r2SCAN on r2SCAN+rVV10 geometries gives a surface Si atom (bonded to 3 N, and to C of the adsorbate; 1.2 Å below the adsorbate-free surface's top heavy atom) beside reacted HfCp2Me2 (split into C11H13FHf (with F from the slab, with no bond to the surface) and CH3 (on Si)) on β-Si3N4(0001) with 6.0 F and 6.0 NH per nm² (adsorbate coverage of 0.67 per nm²) (remark: other products may be lower) a Si Bader charge (ground state) of 3.02 e and a final-state partial charge on Si from Bader analysis, including the charge of the core hole of 2.75 e.

r2SCAN on r2SCAN+rVV10 geometries gives a Si atom (in ClH2Si; bonded to 2 H and Cl, and to 4 Cu of the surface) of the adsorbed product of the step SiH2Cl2 → SiH2Cl* + Cl* on clean Cu(100) (adsorbate coverage of 0.99 per nm²) (remark: the product may have lower forms) a Si Bader charge (ground state) of 1.70 e, a final-state partial charge on Si from Bader analysis, including the charge of the core hole of 0.74 e and an adsorbate Bader electron gain in the core-hole state (overstates charge transfer) of 1.08.

r2SCAN on r2SCAN+rVV10 geometries gives a surface Si atom (bonded to Co, and to O and 2 Cl of the adsorbate; 1.2 Å above the adsorbate-free surface's top heavy atom) beside reacted WOCl4 (split into Cl2OW (on Co and Si), Cl (on Si) and Cl (on Co and Si)) on pristine CoSi2(111) terminated by a complete Si–Co–Si triple layer (adsorbate coverage of 0.91 per nm²) (remark: other products may be lower) a Si Bader charge (ground state) of 2.00 e and a final-state partial charge on Si from Bader analysis, including the charge of the core hole of 1.46 e.

r2SCAN on r2SCAN+rVV10 geometries predicts that a surface Si atom (bonded to 3 Si, and to Si of the adsorbate; 0.4 Å below the adsorbate-free surface's top heavy atom) beside reacted SiH2(NEt2)2 (split into C4H12NSi (on Si) and C4H10N (on Si)) on bare Si(100) in the p(2×2) buckled-dimer reconstruction (adsorbate coverage of 0.42 per nm²) (remark: other products may be lower) has a Si Bader charge (ground state) of 0.01 e and a final-state partial charge on Si from Bader analysis, including the charge of the core hole of -1.49 e.

DFT-r2SCAN gives a complex of a vacancy on the oxygen sublattice and interstitial hydrogen in sinoite (Si2N2O) (charge +1, atom: Si with 3 N at 1.69 Å and 1 H at 1.70 Å, 1.7 Å from the defect) (remark: the H fills the vacancy) a net Bader charge on Si in the ground state of 2.96 e and a shift in the QTAIM atomic charge of Si from its value in the defect-free crystal of -0.17 e.

r2SCAN on r2SCAN+rVV10 geometries gives a Si atom (in SiH3; bonded to 3 H, and to O of the surface) of the adsorbed product of the step O-H* + SiH3(NiPr2) → O-SiH3* + HNiPr2 on GaN(0001) with 0.75 ML OH and 0.25 ML H2O together capping every top Ga atom (adsorbate coverage of 0.95 per nm²) (remark: the slab has an unscreened polarization field; the surface is metastable, as it has a lower form; the product may have lower forms) a Si Bader charge (ground state) of 2.80 e, a final-state partial charge on Si from Bader analysis, including the charge of the core hole of 2.21 e and an adsorbate Bader electron gain in the core-hole state (overstates charge transfer) of 0.29.

DFT-r2SCAN predicts that decohesion at a (110) layer of silicon atoms substituting for ruthenium in RuAl [Pm-3m] (Si at 1.99 atoms per nm² = 1 per 4 primitive cells of the plane, no net charge, cut between atomic planes spaced 2.11 Å, Ru+Al on both sides, relaxed cleaved surface carrying Si) (remark: r2SCAN probably overstates the clean faces' magnetism) has a q_Bader(Si) of -0.78 e, a nearest Si–Al separation of 2.627 angstrom, a z(Si) − z(topmost host atom) of -0.12 angstrom and a magnetic moment on the Si atom of 0.00 Bohr magnetons.

r2SCAN on r2SCAN+rVV10 geometries predicts that a Si atom (in C4H12NSi; bonded to 2 H and N, and to O of the surface) of the adsorbed product of the step O-H* + SiH2(NEt2)2 → O-SiH2(NEt2)* + HNEt2 on hydroxylated bixbyite In2O3(111), with 3.4 bridging OH per nm² (coverage 0.56 per nm²) (remark: the product may have lower forms) has a Si Bader charge (ground state) of 2.89 e, a final-state partial charge on Si from Bader analysis, including the charge of the core hole of 2.47 e and an adsorbate Bader electron gain in the core-hole state (overstates charge transfer) of 0.36.